Calculated properties

InGa3S6 (space group No. 1) | PBEsol (remark: doubtful: the cell and its end members may not have kept one structure) | energy of mixing from Ga2S3 and In2S3 in the Cc structure: 2.874 meV/atom